Simulation summary

With r²SCAN, we obtain for the lanthanum nickel platinum germanide La2Ni3PtGe4 [P-4m2] a field gradient Vzz (Pt) of -8.48 ×10²¹ V/m² and a field gradient's asymmetry (Pt) of 0.00.

Calculations on the Ca-Mg-Au compound Ca3MgAu2 [Immm] with r²SCAN yield a field gradient Vzz (Au) of 9.23 ×10²¹ V/m² and a field gradient's asymmetry (Au) of 0.94.

With r²SCAN, we obtain for the Ir-Zr-In compound Ir2ZrIn [Pmmm] a field gradient Vzz (In) of -5.35 ×10²¹ V/m².

Calculations on the Ba-Pt-Ga compound Ba2PtGa [P2_1/m] with r²SCAN yield a field gradient Vzz (Pt) of -24.4 ×10²¹ V/m² and a field gradient's asymmetry (Pt) of 0.28.

With r²SCAN, we obtain for the Nb-Ru-Ir compound Nb3Ru2Ir [Cmmm] a field gradient Vzz (Ir) of 5.50 ×10²¹ V/m², a field gradient's asymmetry (Ir) of 0.03, a quadrupole coupling size (Ir) of 109 MHz and a highest NQR line (Ir) of 54.3 MHz.

With r2SCAN+rVV10, we obtain for the mercury indium thorium iodide Hg2In2ThI6 [C2/m] a field gradient Vzz (Hg) of -3.13 ×10²¹ V/m², a field gradient's asymmetry (Hg) of 0.87, a quadrupole coupling size (Hg) of 29.3 MHz and a highest NQR line (Hg) of 16.4 MHz.

With r²SCAN, we obtain for the niobium platinum carbide Nb6PtC4 [Cmcm] a field gradient Vzz (Pt) of 20.6 ×10²¹ V/m² and a field gradient's asymmetry (Pt) of 0.21.

With r²SCAN, we obtain for the Tm-Au compound TmAu2 [I4/mmm] a field gradient Vzz (Au) of -13.2 ×10²¹ V/m², a field gradient's asymmetry (Au) of 0.00, a quadrupole coupling size (Au) of 175 MHz and a highest NQR line (Au) of 87.3 MHz.

Calculations on AsAuO6Te [P-31c] with r²SCAN yield a field gradient Vzz (Au) of -7.41 ×10²¹ V/m², a field gradient's asymmetry (Au) of 0.00, a quadrupole coupling size (Au) of 98.0 MHz and a highest NQR line (Au) of 49.0 MHz.

Calculations on the Ba-Ir-Zn compound BaIrZn3 [Imma] with r²SCAN yield a field gradient Vzz (Ir) of 5.78 ×10²¹ V/m² and a field gradient's asymmetry (Ir) of 0.86.

With r²SCAN, we obtain for the Ba-Pt-In-Ga compound Ba2Pt6InGa [R-3m] a field gradient Vzz (Pt) of 25.9 ×10²¹ V/m² and a field gradient's asymmetry (Pt) of 0.66.

With r²SCAN, we obtain for PdAuTeO6 [C2/c] a field gradient Vzz (Au) of -12.9 ×10²¹ V/m², a field gradient's asymmetry (Au) of 0.55, a quadrupole coupling size (Au) of 171 MHz and a highest NQR line (Au) of 89.8 MHz.